Relaxed structures from a DFT study of the aqueous cleavage of the Al-O bond of Al(OH)F(H2O)-OAl(OH)2(H2O) (a cluster model of Al2O3) by H2O2 (keeping its O-O bond); 3 further explicit waters

They can include metastable forms and fragments. Learned potentials proposed many of the starting structures.

The products' complex (2 Al, 1 F, 15 H and 11 O atoms, singlet), relaxed in B3LYP-D4 in a continuum of water:
29
pbc="F F F"
O 4.132 -1.717 0.677
Al 2.53 -1.147 0.251
O 1.342 -2.18 1.055
O 2.161 -1.224 -1.489
O 2.253 0.56 0.664
Al -1.235 0.714 -0.876
O -0.242 -0.538 -1.95
O 0.348 1.74 -0.549
F -1.695 1.657 -2.278
O -0.893 -0.119 0.757
O -1.2 -1.535 0.776
O -1.897 1.315 2.702
O -2.762 -0.531 -1.127
O -2.391 1.954 0.154
H 4.895 -1.245 0.319
H 1.555 -3.118 1.151
H 2.754 -0.762 -2.098
H -0.699 -1.306 -2.324
H 0.735 -0.812 -1.767
H -1.424 0.649 2.123
H 0.712 2.271 -1.273
H 1.131 1.285 -0.053
H -0.272 -1.915 0.845
H -1.197 1.811 3.153
H -2.293 1.945 1.145
H 2.327 0.832 1.589
H -2.597 -1.274 -0.505
H -2.431 2.877 -0.14
H -3.648 -0.186 -0.93

The reactants' complex (2 Al, 1 F, 15 H and 11 O atoms, singlet), relaxed in B3LYP-D4 in a continuum of water:
29
pbc="F F F"
O 1.277 -0.929 1.743
Al 1.817 0.345 0.629
O 1.316 1.964 1.093
O 3.528 0.328 0.297
O 0.808 -0.021 -0.822
Al -0.948 -0.724 -1.133
O -0.429 -2.128 0.16
O -0.049 -1.857 -2.563
F -2.413 -1.643 -1.466
O -0.92 2.824 0.063
O -0.638 3.004 -1.344
O -1.117 -0.373 2.864
O -1.75 0.263 0.342
O -1.241 0.659 -2.288
H 1.94 -1.417 2.252
H 1.821 2.481 1.734
H 3.956 -0.523 0.135
H -1.161 -2.562 0.624
H 0.233 -1.831 0.855
H -0.546 -2.654 -2.812
H 0.858 -2.153 -2.378
H 1.067 0.499 -1.599
H -0.02 2.581 0.455
H -0.885 2.097 -1.741
H -0.172 -0.548 2.623
H -1.563 1.236 0.276
H -1.562 0.011 1.29
H -2.108 0.655 -2.714
H -1.1 0.417 3.424
